Computed values

Cl1 Gd1 Mo1 O4 (space group C2/m, #12), temp. 300 K by r²SCAN -> median mean free path of heat-carrying phonons 15 nm, median phonon group velocity (heat-carrying modes) 2.6 km/s, thermal-conductivity-weighted median phonon lifetime 4.8 ps
Ga2 Ge1 Mg1 O6 (space group C2/c, #15), temp. 300 K by r²SCAN -> median mean free path of heat-carrying phonons 36 nm, median phonon group velocity (heat-carrying modes) 3.4 km/s, thermal-conductivity-weighted median phonon lifetime 8.6 ps
Y2MnS4 (space group Fd-3m), at 600 K by r²SCAN -> median mean free path of heat-carrying phonons 60 nm, median phonon group velocity (heat-carrying modes) 2.6 km/s, thermal-conductivity-weighted median phonon lifetime 24 ps
Ir1 O6 Sc1 Sr3 (space group R-3c, #167), temp. 300 K by r²SCAN -> median mean free path of heat-carrying phonons 25 nm, median phonon group velocity (heat-carrying modes) 3.0 km/s, thermal-conductivity-weighted median phonon lifetime 7.7 ps
fergusonite LaNbO4 (space group C2/c), at 300 K by r²SCAN -> median mean free path of heat-carrying phonons 5.1 nm, median phonon group velocity (heat-carrying modes) 2.7 km/s, thermal-conductivity-weighted median phonon lifetime 2.2 ps
Rb2Mn3S4 (space group Ibam), at 300 K by r2SCAN+rVV10 -> median mean free path of heat-carrying phonons 17 nm, median phonon group velocity (heat-carrying modes) 2.0 km/s, thermal-conductivity-weighted median phonon lifetime 8.1 ps
MnV2Se4 (space group C2/m), at 300 K by r²SCAN -> median mean free path of heat-carrying phonons 20 nm, median phonon group velocity (heat-carrying modes) 2.4 km/s, thermal-conductivity-weighted median phonon lifetime 8.3 ps
Sn2 Te5 (space group C2/m, #12), temp. 300 K by r2SCAN+rVV10 -> median mean free path of heat-carrying phonons 10 nm, median phonon group velocity (heat-carrying modes) 1.3 km/s, thermal-conductivity-weighted median phonon lifetime 8.9 ps
AgAlSnTe4 (space group I-4), at 300 K by r2SCAN+rVV10 -> median mean free path of heat-carrying phonons 59 nm, median phonon group velocity (heat-carrying modes) 1.5 km/s, thermal-conductivity-weighted median phonon lifetime 37 ps
Mn1 Pt1 S4 (space group C2/m, #12), temp. 600 K by r2SCAN+rVV10 -> median mean free path of heat-carrying phonons 51 nm, median phonon group velocity (heat-carrying modes) 2.7 km/s, thermal-conductivity-weighted median phonon lifetime 16 ps
γ-MoNi3, temp. 600 K by r²SCAN -> median mean free path of heat-carrying phonons 6.6 nm, median phonon group velocity (heat-carrying modes) 2.6 km/s, thermal-conductivity-weighted median phonon lifetime 3.2 ps
Nb5 Si3 (space group I4/mcm, #140), temp. 300 K by r²SCAN -> median mean free path of heat-carrying phonons 180 nm, median phonon group velocity (heat-carrying modes) 3.9 km/s, thermal-conductivity-weighted median phonon lifetime 47 ps
Al1 Cl3 (space group C2/m, #12), temp. 300 K by r2SCAN+rVV10 -> median mean free path of heat-carrying phonons 29 nm, median phonon group velocity (heat-carrying modes) 2.9 km/s, thermal-conductivity-weighted median phonon lifetime 8.9 ps
ε-FeSi-type NiSi, temp. 600 K by r²SCAN -> median mean free path of heat-carrying phonons 4.3 nm, median phonon group velocity (heat-carrying modes) 2.9 km/s, thermal-conductivity-weighted median phonon lifetime 1.4 ps
WMoSe3S (space group P3m1), at 600 K by r2SCAN+rVV10 -> median mean free path of heat-carrying phonons 94 nm, median phonon group velocity (heat-carrying modes) 2.8 km/s, thermal-conductivity-weighted median phonon lifetime 25 ps
Ba3 P3 Sn1 (space group P21/c, #14), temp. 600 K by r2SCAN+rVV10 -> median mean free path of heat-carrying phonons 12 nm, median phonon group velocity (heat-carrying modes) 1.9 km/s, thermal-conductivity-weighted median phonon lifetime 4.8 ps
Ga2 Se1 Si1 (space group I-42d, #122), temp. 600 K by r²SCAN -> median mean free path of heat-carrying phonons 51 nm, median phonon group velocity (heat-carrying modes) 2.5 km/s, thermal-conductivity-weighted median phonon lifetime 18 ps
Br2 Po2 Th1 (space group C2/m, #12), temp. 300 K by r2SCAN+rVV10 -> median mean free path of heat-carrying phonons 20 nm, median phonon group velocity (heat-carrying modes) 1.2 km/s, thermal-conductivity-weighted median phonon lifetime 15 ps
Cr1 Ga1 Mg1 S4 (space group Imma, #74), temp. 300 K by r²SCAN -> median mean free path of heat-carrying phonons 99 nm, median phonon group velocity (heat-carrying modes) 3.6 km/s, thermal-conductivity-weighted median phonon lifetime 22 ps
Ni1 O6 V2 (space group C2/c, #15), temp. 600 K by r2SCAN+U -> median mean free path of heat-carrying phonons 1.9 nm, median phonon group velocity (heat-carrying modes) 2.8 km/s, thermal-conductivity-weighted median phonon lifetime 0.79 ps
Ga1 Ir1 S3 (space group P21/m, #11), temp. 300 K by r2SCAN+rVV10 -> median mean free path of heat-carrying phonons 110 nm, median phonon group velocity (heat-carrying modes) 2.5 km/s, thermal-conductivity-weighted median phonon lifetime 37 ps
Cr2 Ni1 Se4 (space group C2/m, #12), temp. 600 K by r²SCAN -> median mean free path of heat-carrying phonons 9.1 nm, median phonon group velocity (heat-carrying modes) 2.4 km/s, thermal-conductivity-weighted median phonon lifetime 3.7 ps
Cr1 O6 Te1 Tm1 (space group P-31c, #163), temp. 300 K by r2SCAN+U -> median mean free path of heat-carrying phonons 66 nm, median phonon group velocity (heat-carrying modes) 3.0 km/s, thermal-conductivity-weighted median phonon lifetime 20 ps
double perovskite Ba2CaTeO6, temp. 300 K by r²SCAN -> median mean free path of heat-carrying phonons 8.8 nm, median phonon group velocity (heat-carrying modes) 2.9 km/s, thermal-conductivity-weighted median phonon lifetime 3.5 ps